First-principles data

## VFeIr6 [P4/mmm]
r2SCAN results
energy of formation: -0.3 eV/atom

## RbCuFe(PO4)2 [P21/c]
r2SCAN+U results
energy of formation: -2.2 eV/atom

## La2RhSn4 [Amm2]
r2SCAN results
energy of formation: -0.8 eV/atom

## monoclinic Ba$_{2}$SrPt$_{2}$ intermetallic [C2/m]
r2SCAN results
energy of formation: -0.7 eV/atom

## rhombohedral sodium americium bromide (Na$_{3}$AmBr$_{6}$) [R3]
r2SCAN+rVV10 results
energy of formation: -1.8 eV/atom

## hexagonal Sc$_{3}$Zr$_{2}$Bi$_{3}$ intermetallic [P6$_{3}$/mcm]
r2SCAN results
energy of formation: -0.6 eV/atom

## triclinic Ni(NH$_{2}$SO$_{3}$)$_{2}$·4H$_{2}$O [P-1]
r2SCAN+U+rVV10 results
energy of formation: -1.1 eV/atom

## monoclinic potassium strontium magnesium bromide (K$_{2}$SrMgBr$_{6}$) [P2$_{1}$/c]
r2SCAN+rVV10 results
energy of formation: -2.0 eV/atom

## cubic TiFeRuAl intermetallic [F-43m]
r2SCAN results
energy of formation: -0.5 eV/atom

## monoclinic strontium yttrium hafnium arsenide (Sr$_{2}$YHfAs$_{4}$) [P2/m]
r2SCAN+rVV10 results
energy of formation: -1.4 eV/atom

## trigonal Ba$_{6}$N$_{3}$H$_{2}$Cl [P-3m1]
r2SCAN+rVV10 results
energy of formation: -1.0 eV/atom

## tetragonal Cr$_{2}$Pt$_{9}$Au intermetallic [P4/mmm]
r2SCAN results
energy of formation: -0.2 eV/atom

## trigonal SrSiTeO$_{6}$ [P-31c]
r2SCAN results
energy of formation: -2.3 eV/atom

## tetragonal rubidium manganese bromide (Rb$_{3}$MnBr$_{7}$) [P4/mbm]
r2SCAN+U+rVV10 results
energy of formation: -1.4 eV/atom

## tetragonal Ni$_{2}$ZnGa$_{2}$ intermetallic [P4/mbm]
r2SCAN results
energy of formation: -0.3 eV/atom

## monoclinic indium niobium fluoride (In$_{2}$Nb$_{3}$F$_{9}$) [C2/m]
r2SCAN results
energy of formation: -2.6 eV/atom

## orthorhombic Ca$_{3}$Pd$_{2}$Pt intermetallic [Cmmm]
r2SCAN results
energy of formation: -0.8 eV/atom

## tetragonal Sc$_{2}$MgCu intermetallic [P4/mmm]
r2SCAN results
energy of formation: -0.2 eV/atom

## monoclinic TiAu$_{8}$Al$_{2}$ intermetallic [C2/m]
r2SCAN results
energy of formation: -0.2 eV/atom

## V4W3Mo4 [I4/mmm]
r2SCAN results
energy of formation: -0.1 eV/atom

## orthorhombic CH$_{2}$ClI [Pna2$_{1}$]
r2SCAN+rVV10 results
energy of formation: -0.1 eV/atom

## tetragonal ordered Mg$_{0.4}$Cd$_{0.6}$Te$_{0.2}$S$_{0.8}$ [I-4m2]
r2SCAN+rVV10 results
energy of formation: -1.0 eV/atom

## Sc5Sn3As [P63/mcm]
r2SCAN results
energy of formation: -0.9 eV/atom

## Rb4RuH6 [R-3c]
r2SCAN results
energy of formation: -0.2 eV/atom